Compound & Space group & Case & Theory & Remark & Result & experiment \\
\hline
trigonal InS$_{2}$Ta & P3m1, No. 156 & Br$_{\mathrm{S}}$ center, 1/18 substitution & DFT-PBEsol & - & a-axis lattice constant 3.274 Å; c-axis lattice parameter 8.835 Å; average of the 3 shortest interatomic distances from the doping site 2.607 Å; relative change in volume per atom 1.523 % & - \\
CsKMg2F6 & Fm-3m & - & vdW-DF-C09 & - & directional harmonic mean hole mass ⟨1/m$_{h}$*⟩⁻¹ 1.176 m_e; VRH shear modulus G 51.13 GPa; VRH Young's modulus 125.8 GPa; highest phonon frequency at q = 0 for the cell used in the calculation 456.7 cm⁻¹; ΔE$_{mix}$ vs. Pm-3m KMgF$_{3}$ and Pm-3m CsMgF$_{3}$ 14.12 meV/atom; Poisson's ratio ν$_{H}$ in the Hill approximation 0.230 & - \\
monoclinic ordered Sn$_{0.25}$Ge$_{0.375}$Si$_{0.375}$ & Cm, No. 8 & - & DFT-PBEsol & - & bulk modulus B 67 GPa & - \\
orthorhombic TiSi (titanium monosilicide) & Cmmm, No. 65 & - & PET-OMat-S (machine-learned potential) & - & V/N 14.6 Å³/atom & - \\
trigonal AlInN$_{3}$Sc & P3m1, No. 156 & V$_{\mathrm{Sc}}^{×}$ center, relative to the pure elements, supercell of 24 atoms & DFT-PBEsol & doubtful: it includes the strain energy of another functional's geometry & formation enthalpy 8.93 eV & - \\
Cd2Mn3Te5 & Cm & - & DFT-PBE & not the ground state & largest on-site spin moment 4.811 μB & - \\
rock-salt cadmium oxide & - & (001) surface plane, thickness t = 14.1 Å & PET-OMAD-S (machine-learned potential) & - & surface energy γ 0.63 J/m^2 & CdO (Fm-3m): mean surface energy = 0.5 J/m² (rough surface enthalpy from heat of dissolution of powder, heat of solution calorimetry) \\
tetragonal SiSe$_{2}$ (silicon diselenide) & I-42d, No. 122 & (110) surface plane, thickness t = 8.0 Å & PBE0@PBE & - & theoretical band-gap energy 3.55 eV & bulk SiSe2 (phase not stated): band gap = 2.4 eV \\
orthorhombic TiO$_{2}$ (titanium dioxide) & Pnma, No. 62 & - & PBE+rVV10L & - & theoretical band-gap energy 2.91 eV & TiO2 (TiO2(B)): band gap = 3.0 eV (n-type) \\
rhombohedral bismuth(III) selenide & R-3m, No. 166 & two-dimensional structure, 2-layer slab & PET-OMat-S+D3(BJ) (machine-learned potential) & - & cleaving energy 0.36 J/m^2 & - \\
orthorhombic Nb2MoReS8 & Pmm2 & - & GFN1-xTB (tight binding) & doubtful: it relaxed to a cell whose proportions differ from the given one's by over 8% & V/N 16.7 Å³/atom & - \\
hexagonal BiTeI (bismuth telluroiodide) & P6$_{3}$mc, No. 186 & two-dimensional structure, 2-layer slab & rVV10 & - & directional harmonic mean hole mass ⟨1/m$_{h}$*⟩⁻¹ 0.871 m_e & - \\
tetragonal V$_{2}$Zr & I4$_{1}$/amd, No. 141 & Ta$_{\mathrm{Zr}}$ center, 25% Ta doping, +2.4% biaxial strain in the (001) plane & optB86b-vdW & - & D(E) averaged from about 0.4 eV below to about 0.4 eV above E$_{F}$ 1.623 states/eV per atom & - \\
cubic BiNb$_{3}$ & Pm-3n, No. 223 & - & SevenNet-0 (machine-learned potential) & - & longitudinal wave speed c$_{L}$ in a polycrystal 3.950 km s⁻¹; transverse acoustic velocity v$_{T}$ in polycrystalline form 1.679 km s⁻¹; Debye temperature from elastic constants 209.3 K & - \\
hexagonal WN (tungsten mononitride) & P6$_{3}$mc, No. 186 & (10-10) surface plane, thickness t = 5.1 Å & DFT-PBE & - & work function φ 4.90 eV & WN (phase not stated): work function = 5 eV (capacitor top electrode material) \\
CsCl-type LiAg & Pm-3m & (110) surface, 9.0 Å film & DFT-PBE & - & average nearest-neighbor distance 2.723 Å; film thickness t from the outermost nuclear positions 7.113 Å; shortest interatomic contact 2.680 Å & - \\
monoclinic Al$_{6}$WZr & C2/m, No. 12 & +1% (001) epitaxial strain, {101} in tetragonal indexing & DFT-PBE & - & D(E) averaged from about 0.4 eV below to about 0.4 eV above E$_{F}$ 0.315 states/eV per atom & - \\
tetragonal GaAs (gallium arsenide) & I-4m2, No. 119 & Er$_{\mathrm{Ga}}$ center, doped at 1 in 16, biaxially strained by +3% in the (001) plane & DFT-PBEsol & - & a-axis lattice constant 4.127 Å; c-axis lattice parameter 5.577 Å; average of the 4 shortest interatomic distances from the doping site 2.737 Å; relative change in volume per atom 1.444 % & - \\
hexagonal ordered Ge$_{1.5}$Si$_{1.5}$N$_{4}$ & P-6, No. 174 & Si$_{\mathrm{N}}^{×}$ center (next to 3 Si), supercell size: 28 atoms & DFT-PBEsol & doubtful & total spin magnetic moment of the cell 0.500 μB; largest on-site spin moment 0.097 μB & - \\
wurtzite gallium phosphide & P6$_{3}$mc, No. 186 & (10-10) surface plane, thickness t = 6.7 Å & WC & - & valence band maximum below the vacuum level 5.38 eV & GaP (F-43m): ionisation energy = 6 eV (approximate) \\
trigonal ordered In$_{0.5}$Ga$_{0.5}$Se$_{0.75}$Te$_{0.25}$ & P3m1, No. 156 & Bi$_{\mathrm{Te}}$ center, 1/4 substitution & PBE+D3(BJ) & doubtful: the moment doesn't fit the electron count, so bands are partly filled on this k-mesh & total spin magnetic moment of the cell 0.667 μB; largest on-site spin moment 0.182 μB & - \\
Ge$_{2}$Sb$_{2}$Se$_{5}$ & - & V$_{\mathrm{Se}}^{×}$ center (next to 3 Ge and 3 Sb) in a sheet, relative to the pure elements, supercell of 36 atoms & PET-MAD-S 1.6 (machine-learned potential) & - & formation enthalpy 1.78 eV & - \\
orthorhombic C$_{3}$NbTaV & Imm2, No. 44 & (010) surface plane, thickness t = 8.7 Å & DFT (LDA) & - & work function φ 3.99 eV & - \\
monoclinic PtSe$_{8}$Sn$_{2}$Zr & P2/m, No. 10 & - & PET-MAD-S 1.6+D3(BJ) (machine-learned potential) & - & formation enthalpy -0.68 eV/atom & - \\